When Si2P4O3F2 (P-1) is calculated with an independent-particle absorption spectrum (r²SCAN+rVV10, shifted to HSE06's gap), the birefringence at 589 nm is 0.529, the refractive index at 589 nm is 2.47 and the calculated height of the onset of absorption above the band gap is 0.04 eV.
When Na3CdTcO6 (C2) is calculated with an independent-particle absorption spectrum (r²SCAN, shifted to HSE06's gap), the birefringence at 589 nm is 0.531, the refractive index at 589 nm is 2.69 and the calculated height of the onset of absorption above the band gap is 0.01 eV.
When LaSbN2 (C2/c) is calculated with an independent-particle absorption spectrum (r²SCAN+rVV10, shifted to HSE06's gap), the birefringence at 589 nm is 1.323, the refractive index at 589 nm is 3.70 and the calculated height of the onset of absorption above the band gap is 0.84 eV.
We ran an independent-particle absorption spectrum (r²SCAN+rVV10, shifted to HSE06's gap) on KAu3Te2 (P-3m1) and found that its birefringence at 589 nm is 0.469, its refractive index at 589 nm is 3.60 and its calculated height of the onset of absorption above the band gap is 0.70 eV.
We ran an independent-particle absorption spectrum (r²SCAN+rVV10, shifted to HSE06's gap) on BaGe2S5 (Fd-3m) and found that its birefringence at 589 nm is 0.000.
When SnTaNF4 (P4) is calculated with an independent-particle absorption spectrum (r²SCAN, shifted to HSE06's gap), the birefringence at 589 nm is 0.441, the refractive index at 589 nm is 1.96 and the calculated height of the onset of absorption above the band gap is 0.65 eV.
We ran an independent-particle absorption spectrum (r²SCAN+rVV10, shifted to HSE06's gap) on InBr3 (C2/m) and found that its birefringence at 589 nm is 0.028, its refractive index at 589 nm is 2.06 and its calculated height of the onset of absorption above the band gap is 0.18 eV.
When SrCa2Mg6N6 (P-31m) is calculated with an independent-particle absorption spectrum (r²SCAN, shifted to HSE06's gap), the birefringence at 589 nm is 0.096, the refractive index at 589 nm is 2.33 and the calculated height of the onset of absorption above the band gap is 0.04 eV.